Computed values

We ran PBEsol on the (110) surface plane of sinoite (Si$_{2}$N$_{2}$O) (18.8 Å thick layer) and found that its ionization potential is 6.8 eV. When the (110) surface plane of GaLiNa$_{2}$As$_{2}$ (space group No. 64) (4.6 Å thick layer) is calculated with PBE, the ionization potential is 3.8 eV. We ran r2SCAN on the (010) surface plane of ordered Ge$_{0.25}$Si$_{0.75}$ (space group No. 44) (H-passivated thin film, t = 12.8 Å) and found that its ionization potential is 4.6 eV. We ran HSE06 on the (010) surface plane of Al$_{2}$In$_{2}$N$_{3}$P (space group No. 8) (8.8 Å thick layer) and found that its ionization potential is 6.0 eV.